Computed values

hexagonal MgAuSb (P6_3mc) was studied in MACE-MPA-0 (machine-learned potential), where its formation energy per atom equals -0.34 eV per atom.

Within DFT-HSE06, Ca4MgTe4S (Immm) is found to have a formation energy per atom of -1.71 eV per atom.